First-principles data

* substitutional In on the P site near the In-terminated InP(001) surface covered with Al2O3, 1.1 Å into the InP from interface 2, the lower cation-terminated (001) face of InP against Al2O3, at a site bonded to 4 In: DFT-HSE06 (remark: one site in one model; includes a wider rearrangement of the stack; this method missed its lab check) transition level above valence band of InP (+4/+2) 0.11 eV, transition level below conduction band of InP (+4/+2) 1.21 eV, transition level above valence band of amorphous Al2O3 (+4/+2) 1.41 eV, transition level below conduction band of amorphous Al2O3 (+4/+2) 4.03 eV, transition level above valence band of InP (+2/0) 0.92 eV, transition level below conduction band of InP (+2/0) 0.40 eV